- antipolar Pbca-Hf0.5Zr0.5O2 with 12.5% of the host cations replaced by yttrium and 3.12% of the oxygen sites left vacant to compensate, epitaxially strained to the (001) plane of the polar phase at +2% biaxial strain, in its own lowest-energy orientation, single Hf14Zr14Y4O62 SQS: HSE06 on r2SCAN+rVV10 geometries (remark: not checked against measurements) computed band gap (counting any defect levels) 5.36 eV